Simulation summary

At the LC-ωPBE-D3(BJ)/SMD//B3LYP-D4 level, the aqueous cleavage of the Zr-O bond of Zr(OH)3-OZr(OH)3 (a cluster model of ZrO2) by HO2⁻ (keeping its O-O bond) (3 further explicit waters, etchant at 1 mol/L, a path on which the metal first binds the new group) (remark: this method missed its lab check; the metal has fewer neighbors than in many solids, so may react far more easily than its film; the metal may hold too few waters; ωB97M-V's barriers on metals are below measured ones; forms with a further bridge, which can be much lower, were left out) shows a Gibbs energy barrier at 25 °C (largest rise from the reactants or any minimum reached first) of 40.7 kJ/mol and a log10 of the Eyring rate per bond in s⁻¹ (25 °C, 1 mol/L of etchant) of 5.7.

According to ωB97M-V/SMD//B3LYP-D4, the aqueous cleavage of the Si-O bond of Si(OSiH3)(OH)2-OSiH3 (a cluster model of SiO2) by acid hydrolysis with H3O⁺ (6 further explicit waters, etchant at 1 mol/L, an alternative to the lowest path found, associative path) (remark: this method missed its lab check; probably too high, as the hydronium must stay beside the bond) has a Gibbs energy barrier at 25 °C (largest rise from the reactants or any minimum reached first) of 81.6 kJ/mol.